Calculated properties

RPBE ΔSCF on r2SCAN+rVV10 geometries gives an O atom (bonded to Mo) of intact adsorbed MoOCl4 on clean Rh(111) surface (coverage 1.01 per nm²) (remark: not checked against measurements; at best metastable, as a reacted form is lower; a charge-transfer final state, so the main line may lie higher) an O 1s binding energy shift relative to O bonded to Mo in gas-phase MoOCl4 (work function of the adsorbate-free surface added) of -3.89 eV.
r2SCAN ΔSCF predicts that Y on Hf's site next to Y on Zr's site in HfZrO4 (Pc) (polar orthorhombic phase, Hf and Zr in alternate (001) planes, charge 0, atom: O with 1 Hf at 2.01 Å, 1 Zr at 2.19 Å and 2 Y at 2.19 to 2.29 Å, 2.2 Å from the defect) (remark: such values missed their lab check) has an O 1s XPS chemical shift vs. the equivalent site in the defect-free crystal of -0.24 eV, an O 1s core-level binding energy shift relative to the average over O sites in the perfect crystal of -0.01 eV, an O 1s initial-state CLS vs. the equivalent site in defect-free bulk of -0.36 eV and a final-state contribution to the O 1s core-level shift relative to the same site in the perfect crystal of 0.12 eV.
HSE06 ΔSCF on r2SCAN+rVV10 geometries predicts that an O atom (bonded to C and Si, and to Si of the surface; O-C 1.45 Å, O-Si 1.99 Å, O-surface Si 1.65 Å) of intact adsorbed Si(OEt)4 on clean β-Si3N4(0001) surface (coverage 0.67 per nm²) (remark: not checked against measurements; the surface is metastable, as it has a lower form; partly dissociated, with a bond stretched by over 18%) has a ΔEB(O 1s) relative to O bound to C and Si in gaseous Si(OC₂H₅)₄ of 0.98 eV.
r2SCAN ΔSCF predicts that an O atom (neighbours Ga at 1.84 Å (which has 4 O), Zn at 1.89 Å (4 O), Ga at 1.90 Å (4 O); 2.04 Å from the defect) at an O vacancy (charge +2; the missing O was bonded to 1 Ga and 2 Zn; nearest metals Zn at 1.9 Å, Ga at 2.2 Å, Zn at 2.6 Å, Ga at 3.2 Å and Ga at 3.9 Å) in amorphous GaZnO_x (Ga/Zn = 1/2) (remark: not checked against measurements; a learned potential made the glass; includes a lasting rearrangement of the glass; without the cell's charged background, about 0.2 eV higher per unit of positive charge) has an O 1s BE shift vs. mean O BE of the defect-free film of 1.18 eV.
r2SCAN ΔSCF predicts that an O atom (of a hydroxyl; neighbours Ga at 1.88 Å (which has 4 O), Zn at 1.94 Å (4 O); H at 0.981 Å; 0.98 Å from the defect) at interstitial H (charge +1; as a hydroxyl; nearest metals Zn at 2.3 Å, Zn at 2.3 Å, Ga at 2.4 Å, Zn at 2.5 Å and Ga at 3.0 Å) in amorphous GaZnO_x (Ga/Zn = 1/1) (remark: a learned potential made the glass; without the cell's charged background, about 0.2 eV higher per unit of positive charge) has an O 1s BE shift vs. mean O BE of the defect-free film of 1.65 eV.
r2SCAN ΔSCF on r2SCAN+rVV10 geometries gives an O atom (bonded to C and Hf) of intact adsorbed Hf(OtBu)4 on clean Mo(110) surface (coverage 0.65 per nm²) (remark: not checked against measurements) a core-level O 1s binding-energy shift (relative to O bonded to C and Hf in gaseous Hf(OtBu)4, after adding the adsorbate-free surface's work function) of -0.49 eV, an initial-state part of the O 1s shift (relative to O bonded to C and Hf in gaseous Hf(OtBu)4, after adding the adsorbate-free surface's work function) of 1.32 eV and a final-state (screening) part of the O 1s shift (relative to O bonded to C and Hf in gaseous Hf(OtBu)4, after adding the adsorbate-free surface's work function) of -1.81 eV.
HSE06 ΔSCF on r2SCAN geometries gives an O atom (neighbours Zn at 1.91 Å (which has 4 O), Zn at 1.94 Å (4 O), In at 2.14 Å (5 O), In at 2.37 Å (4 O); 3.3 Å from the defect) at an O vacancy holding one H (charge -1; as H on metal; the missing O was bonded to 3 In and 1 Zn; nearest metals In at 2.1 Å, Zn at 2.3 Å, In at 2.4 Å, In at 2.4 Å and In at 3.1 Å) in a-InGaZnO (In:Ga:Zn = 1:3:6) (remark: not checked against measurements; a learned potential made the glass; it may ionize in a larger cell; metals trap two of the electrons, and in HSE06 such forms are almost never as stable as charge +1; without the cell's charged background, about 0.2 eV higher per unit of positive charge) an O 1s BE shift vs. mean O BE of the defect-free film of -0.93 eV.
LAK ΔSCF on r2SCAN geometries predicts that an O atom (neighbours Ga at 1.86 Å (which has 4 O), In at 2.06 Å (4 O), In at 2.18 Å (6 O)) in amorphous In-Ga-Zn oxide (In:Ga:Zn = 3:1:1) (defect-free, quenched sample 5) (remark: not checked against measurements; a learned potential made the glass) has an O 1s BE shift vs. mean O BE of the defect-free film of 0.08 eV.
PBEsol ΔSCF on HSE06 geometries gives an O atom (bonded to 2 Al at 1.73 to 2.11 Å and 1 Hf at 2.00 Å; 3.4 Å from the defect's centre; 0.5 Å into the amorphous Al2O3 from the interface) at interstitial H (charge +1; 1.9 Å into the amorphous Al2O3 from the interface) in a stack of all-amorphous HfO2-on-Al2O3 stack (remark: atoms' shifts narrowly missed their lab check; one small model of the interface) a ΔEB(O 1s) referenced to the average line position inside the a-Al2O3 layer without the defect of 0.23 eV, an initial-state (IS) core-level shift ΔEIS of O 1s, with the mean binding energy inside the defect-free amorphous Al2O3 taken as zero of 0.60 eV and an O 1s CLS, screening part (ref. mean line inside defect-free a-Al2O3) of -0.37 eV.
LAK ΔSCF on r2SCAN geometries gives an O atom (neighbours Ga at 1.89 Å (which has 4 O), In at 2.09 Å (5 O), In at 2.22 Å (5 O), In at 2.30 Å (5 O); 2.52 Å from the defect) at an O vacancy holding one H (charge -1; as H on metal; the missing O was bonded to 1 In and 2 Ga; nearest metals Ga at 1.6 Å, Ga at 1.6 Å, In at 2.3 Å, In at 3.4 Å and Ga at 3.6 Å) in amorphous InGaO_x (In/Ga = 1/1) (remark: not checked against measurements; a learned potential made the glass; metals trap two of the electrons, and in HSE06 such forms are almost never as stable as charge +1; without the cell's charged background, about 0.2 eV higher per unit of positive charge) an O 1s BE shift vs. mean O BE of the defect-free film of 0.21 eV.
r2SCAN ΔSCF on r2SCAN+rVV10 geometries gives a surface O atom (bonded to 3 La, and to Al of the adsorbate; 0.7 Å below the adsorbate-free surface's top heavy atom) beside the adsorbed product of the step O-AlMe(OiPr)* + H2O → O-Al(OH)(OiPr)* + CH4 (earlier: AlMe2(OiPr) monomer binds at O-H and loses Me as CH4) on hydroxylated hexagonal La2O3(0001) surface at a coverage of 10.0 OH nm⁻² (coverage 0.83 per nm²) (remark: its lab check passed, but had no case like this; one of several forms of this termination; the surface is metastable, as it has a lower form; the substrate's O line converged slowly; the product may have lower forms; a little less sure, as it converged slowly) an O 1s CLS relative to the substrate component of 0.88 eV and a final-state component of the O 1s CLS (referenced to the substrate line) of 0.70 eV.
r2SCAN ΔSCF on r2SCAN+rVV10 geometries gives an O atom (in a molecule with no bond to the surface; bonded to C and Si; one of 3 alike) of intact adsorbed SiPh(OMe)3 on (101) face of alpha-cristobalite SiO2 with 2.4 O-bound trimethylsilyl groups and 2.4 OH groups per square nanometre (coverage 0.61 per nm²) (remark: not checked against measurements; one of several forms of this termination) a core-level O 1s binding-energy shift (relative to O bonded to C and Si in gaseous SiPh(OMe)3) of -0.36 eV, an initial-state part of the O 1s shift (relative to O bonded to C and Si in gaseous SiPh(OMe)3) of 0.47 eV and a final-state (screening) part of the O 1s shift (relative to O bonded to C and Si in gaseous SiPh(OMe)3) of -0.83 eV.
PBEsol ΔSCF on HSE06 geometries gives an O atom (bonded to 1 Si at 1.61 Å and 1 Al at 1.75 Å with an angle of 118°; 2.4 Å from the defect's centre; 0.4 Å into the amorphous SiO2 from the interface) at an O vacancy with added H (charge -1; 1.4 Å into the amorphous Al2O3 from the interface) in a stack of all-amorphous Al2O3-on-SiO2 stack (remark: atoms' shifts narrowly missed their lab check; one small model of the interface; includes a wider rearrangement of the stack) a change in the same atom's O 1s binding energy on introducing the defect of -0.51 eV, an O 1s initial-state shift referenced to the same atom without the defect of -0.48 eV and a final-state (screening) contribution to the O 1s binding energy shift relative to the same atom in the defect-free structure of -0.03 eV.
r2SCAN ΔSCF on HSE06 geometries gives an O atom (bonded to 2 Si at 1.59 to 1.70 Å with an angle of 163°; 2.4 Å from the defect's centre; 0.4 Å into the Si0.75Ge0.25 from the interface) at a Ge vacancy (charge -1; spin moment 1 μB; 2.1 Å into the Si0.75Ge0.25 from the interface) in a stack of SiO2/Si0.75Ge0.25(001) strained to Si (remark: atoms' shifts narrowly missed their lab check; one small model of the interface; the alloy is an ordered stand-in; the mean of any spin-split line; includes this model's interface dipole) a ΔEB(O 1s) referenced to the average line position inside the a-SiO2 layer without the defect of -2.14 eV.
r2SCAN ΔSCF predicts that an O atom (neighbours Ga at 1.94 Å (which has 4 O), In at 2.22 Å (5 O), In at 2.22 Å (5 O), In at 2.30 Å (6 O); 1.67 Å from the defect) at an O vacancy (charge +2; the missing O was bonded to 2 In, 1 Ga and 1 Zn; nearest metals In at 2.0 Å, Ga at 2.1 Å, In at 2.6 Å, Zn at 2.8 Å and Zn at 3.2 Å) in amorphous In-Ga-Zn oxide (In:Ga:Zn = 3:1:2) (remark: not checked against measurements; a learned potential made the glass; includes a lasting rearrangement of the glass; without the cell's charged background, about 0.2 eV higher per unit of positive charge) has an O 1s BE shift vs. mean O BE of the defect-free film of 0.75 eV.
r2SCAN ΔSCF on HSE06 geometries gives an O atom (bonded to 1 Si at 1.66 Å, 1 Al at 1.84 Å and 1 Zr at 2.24 Å; bonded to the added Al; 0.1 Å into the orthorhombic Hf0.5Zr0.5O2 from the interface) at an O vacancy with 2 Al in place of Zr and Hf beside it (charge 0; 1.2 Å into the orthorhombic Hf0.5Zr0.5O2 from the interface) in a stack of orthorhombic Hf0.5Zr0.5O2(100) on amorphous SiO2 (remark: atoms' shifts narrowly missed their lab check; one small model of the interface; the alloy is an ordered stand-in) a chemical shift of the O 1s line relative to its mean in defect-free orthorhombic Hf0.5Zr0.5O2 of 1.30 eV.
r2SCAN ΔSCF predicts that an O atom (neighbours Ga at 1.92 Å (which has 6 O), In at 2.19 Å (5 O), In at 2.22 Å (6 O), In at 2.27 Å (6 O); 3.49 Å from the defect) at an O vacancy holding one H (charge +1; as H on metal; the missing O was bonded to 2 In and 2 Ga; nearest metals In at 1.9 Å, Ga at 2.0 Å, In at 2.1 Å, Ga at 2.9 Å and Ga at 3.6 Å) in amorphous InGaO_x (In/Ga = 2/1) (remark: not checked against measurements; a learned potential made the glass; includes a lasting rearrangement of the glass; without the cell's charged background, about 0.2 eV higher per unit of positive charge) has an O 1s BE shift vs. mean O BE of the defect-free film of -0.43 eV.
PBEsol ΔSCF on r2SCAN geometries predicts that B on Si's site next to interstitial H in HfSiO4 (I41/amd) (charge 0, atom: O with 1 H at 0.97 Å, 2 Hf at 2.10 to 2.21 Å and 1 B at 2.26 Å, 1.0 Å from the defect) (remark: such values missed their lab check) has an O 1s core-electron binding energy shift (ΔCEBE) relative to the pristine lattice of 0.31 eV.
LAK ΔSCF on r2SCAN geometries predicts that an O atom (neighbours In at 2.01 Å (which has 5 O), In at 2.02 Å (6 O), In at 2.08 Å (6 O); 2.73 Å from the defect) at interstitial H (charge -1; as H on metal; nearest metals In at 1.9 Å, In at 1.9 Å, In at 3.1 Å, In at 3.3 Å and Zn at 3.4 Å) in amorphous In-Zn oxide (In:Zn = 5:1) (remark: not checked against measurements; a learned potential made the glass; usually not the lowest form at this charge; without the cell's charged background, about 0.2 eV higher per unit of positive charge) has an O 1s BE shift vs. mean O BE of the defect-free film of -0.67 eV.
PBEsol ΔSCF on r2SCAN geometries gives an O atom (bonded to 3 Hf at 1.98 to 2.45 Å; 2.7 Å from the defect's centre; 2.6 Å into the amorphous HfO2 from the electrode's outer plane) at a Ti vacancy (in the electrode's outer plane against the amorphous HfO2) in a stack of amorphous HfO2 and amorphous SiO2 between TiN(001) electrodes with 1.7 more O per nm² (remark: atoms' shifts narrowly missed their lab check; one small model of the interface; the stack has a lower, rebuilt form; the shift's zero is unsure by a few tenths of an eV) an O 1s BE shift (reference: mean peak position in defect-free amorphous HfO2, 3–5.5 Å from the metal) of -0.88 eV, an O 1s initial-state BE shift relative to the average for atoms between 3 and 5.5 Å from the metal in pristine amorphous HfO2 of -0.78 eV and a screening part of the O 1s XPS chemical shift, measured from the mean line position 3–5.5 Å away from the metal in amorphous HfO2 with the defect absent of -0.10 eV.
HSE06 ΔSCF on r2SCAN geometries predicts that a Ge-on-Y substitution neighboring a Hf-on-Y substitution in bixbyite Y2O3 (charge 0, on the Y site with 6 O at 2.28 Å and the Y site with 6 O at 2.25 to 2.33 Å, atom: O with 1 Hf at 2.09 Å and 2 Y at 2.20 to 2.21 Å, 2.1 Å from the defect) (remark: such values missed their lab check) has an O 1s core-electron binding energy shift (ΔCEBE) relative to the pristine lattice of -0.36 eV.
HSE06 ΔSCF predicts that an O atom (bonded to 3 Si at 1.75 to 1.81 Å; 2.5 Å from the defect's centre; 0.4 Å into the Si from the interface) at interstitial H (charge +1; 0.1 Å into the amorphous SiO2 from the interface) in a stack of SiO2-covered Si(110) (remark: atoms' shifts narrowly missed their lab check; one small model of the interface; includes this model's interface dipole) has a ΔEB(O 1s) referenced to the average line position inside the a-SiO2 layer without the defect of 1.18 eV.
PBEsol ΔSCF on r2SCAN+rVV10 geometries gives an O atom (bonded to H and C, and to Ti of the surface; donating an H bond to F) of intact adsorbed iPrOH on F-covered anatase TiO2(101) surface with 5.2 nm⁻² terminal and 5.2 nm⁻² bridging F (coverage 0.86 per nm²) (remark: not checked against measurements) an oxygen 1s core-level binding-energy shift relative to O bonded to H and C in gaseous iPrOH of 0.78 eV.
HSE06 ΔSCF on r2SCAN geometries predicts that an O atom (neighbours Ga at 1.88 Å (which has 3 O), Ga at 1.88 Å (4 O), Ga at 1.92 Å (4 O); 2.52 Å from the defect) at an O vacancy holding one H (charge -1; as H on metal; the missing O was bonded to 3 Ga; nearest metals Ga at 1.6 Å, Ga at 2.1 Å, Ga at 2.9 Å, In at 3.1 Å and In at 3.4 Å) in amorphous InGaO_x (In/Ga = 1/2) (remark: not checked against measurements; a learned potential made the glass; metals trap two of the electrons, and in HSE06 such forms are almost never as stable as charge +1; includes a lasting rearrangement of the glass; without the cell's charged background, about 0.2 eV higher per unit of positive charge) has an O 1s BE shift vs. mean O BE of the defect-free film of 0.53 eV.
LAK ΔSCF on r2SCAN geometries predicts that an O atom (neighbours Zn at 1.95 Å (which has 4 O), Zn at 1.98 Å (4 O), In at 2.13 Å (5 O), Zn at 2.21 Å (4 O); 2.35 Å from the defect) at an O vacancy (charge +2; the missing O was bonded to 2 In and 2 Zn; nearest metals In at 2.2 Å, Zn at 2.5 Å, Zn at 2.5 Å, Zn at 2.9 Å and Zn at 3.2 Å) in a-InGaZnO (In:Ga:Zn = 5:1:6) (remark: not checked against measurements; a learned potential made the glass; includes a lasting rearrangement of the glass; without the cell's charged background, about 0.2 eV higher per unit of positive charge) has an O 1s BE shift vs. mean O BE of the defect-free film of 0.91 eV.
r2SCAN ΔSCF on HSE06 geometries predicts that an O atom (bonded to 1 H at 0.97 Å, 1 Si at 1.69 Å and 1 In at 2.25 Å; bonded to the added H; 0.8 Å into the amorphous SiO2 from the interface) at N on O's site with added H (charge +5; spin moment 1 μB; 0.9 Å into the amorphous InGaZnO4 from the interface) in a stack of amorphous InGaZnO4 with an amorphous SiO2 overlayer (model #2) (remark: atoms' shifts narrowly missed their lab check; one small model of the interface; the mean of any spin-split line; includes a wider rearrangement of the stack; an unsure alignment; atoms move off their sites) has a change in the same atom's O 1s binding energy on introducing the defect of 3.31 eV.
PBEsol ΔSCF on r2SCAN geometries gives Au on Zr's site in monoclinic ZrO2 (P21/c) (charge -3, atom: O with 3 Zr at 2.05 to 2.16 Å, 2.4 Å from the defect) (remark: such values missed their lab check) an O 1s XPS chemical shift vs. the equivalent site in the defect-free crystal of -1.17 eV and an O 1s core-level binding energy shift relative to the average over O sites in the perfect crystal of -0.95 eV.
r2SCAN ΔSCF on HSE06 geometries gives an O atom (bonded to 2 Si at 1.64 to 1.65 Å with an angle of 139°; 2.3 Å from the defect's centre; 2.6 Å into the amorphous SiO2 from the interface at the Ga face (0001) of GaN) at an O vacancy (charge 0; 0.7 Å into the amorphous SiO2 from the interface at the Ga face (0001) of GaN) in a stack of polar-oriented GaN with SiO2 overlayers (remark: atoms' shifts narrowly missed their lab check; one small model of the interface) a change in the same atom's O 1s binding energy on introducing the defect of -0.23 eV.
HSE06 ΔSCF predicts that an O atom (bonded to 1 H at 0.97 Å and 2 Si at 1.79 to 1.80 Å; bonded to the added H; 0.5 Å into the amorphous SiO2 from the interface) at N on C's site with added H (charge +2; 0.5 Å into the 4H-SiC from the interface) in a stack of SiO2-covered 4H-SiC(11-20) (remark: atoms' shifts narrowly missed their lab check; one small model of the interface) has a change in the same atom's O 1s binding energy on introducing the defect of 4.42 eV.
r2SCAN ΔSCF predicts that an O atom (neighbours Ga at 1.86 Å (which has 4 O), Ga at 1.89 Å (4 O), Ga at 2.06 Å (4 O); H at 2.28 Å; 2.28 Å from the defect) at interstitial H (charge -1; as H on metal; nearest metals Ga at 1.7 Å, Ga at 1.8 Å, Ga at 2.6 Å, Zn at 2.7 Å and In at 3.1 Å) in a-InGaZnO (In:Ga:Zn = 1:4:1) (remark: not checked against measurements; a learned potential made the glass; usually not the lowest form at this charge; without the cell's charged background, about 0.2 eV higher per unit of positive charge) has an O 1s BE shift vs. mean O BE of the defect-free film of -0.18 eV.
HSE06 ΔSCF predicts that an O atom (bonded to 2 Ga at 1.84 to 1.93 Å and 1 Hf at 2.14 Å; 3.2 Å from the defect's centre; 0.6 Å into the amorphous InGa3Zn2O8 from the interface) at a Ga vacancy with added H (charge -2; 3.0 Å into the amorphous InGa3Zn2O8 from the interface) in a stack of amorphous HfO2 on amorphous InGa3Zn2O8 (remark: atoms' shifts narrowly missed their lab check; one small model of the interface; includes a wider rearrangement of the stack; an unsure alignment) has a change in the same atom's O 1s binding energy on introducing the defect of 0.37 eV.
r2SCAN ΔSCF on HSE06 geometries predicts that an O atom (bonded to 4 Hf at 2.09 to 2.51 Å; 4.2 Å from the defect's centre; 3.6 Å into the amorphous HfO2 from the SiO2/HfO2 interface nearest the channel's upper face) at an O vacancy (charge +2; 4.5 Å into the amorphous HfO2 from the SiO2/HfO2 interface nearest the channel's upper face) in a stack of HfO2/SiO2 gate stack on Si(001) (remark: atoms' shifts narrowly missed their lab check; one small model of the interface; includes a wider rearrangement of the stack; a final state kept from drawing electrons into an empty level; without the defect, a final state kept from drawing electrons into an empty level) has a change in the same atom's O 1s binding energy on introducing the defect of 0.71 eV.